First-principles data

SnMgCa [P4/nmm] was studied in r²SCAN, where its mean Bader effective charge Q_B of Ca equals 1.38 e, its mean Bader effective charge Q_B of Mg equals 1.45 e and its mean Bader effective charge Q_B of Sn equals -2.83 e.
Within r²SCAN, Zn2PtMgLa [Imm2] is found to have a mean Bader effective charge Q_B of La of 1.54 e, a mean Bader effective charge Q_B of Mg of 1.50 e, a mean Bader effective charge Q_B of Pt of -1.85 e and a mean Bader effective charge Q_B of Zn of -0.59 e.
Within r2SCAN+U, Sr3CoMn2O9 [C2/m] is found to have a mean Bader effective charge Q_B of Sr of 1.63 e, a mean Bader effective charge Q_B of Co of 1.76 e, a mean Bader effective charge Q_B of Mn of 2.00 e and a mean Bader effective charge Q_B of O of -1.18 e.
C34H32CoN6O6 [P-1] was studied in r2SCAN+rVV10, where its mean Bader effective charge Q_B of N equals -1.05 e, its mean Bader effective charge Q_B of H equals 0.15 e, its mean Bader effective charge Q_B of Co equals 1.45 e, its mean Bader effective charge Q_B of C equals 0.22 e and its mean Bader effective charge Q_B of O equals -1.27 e.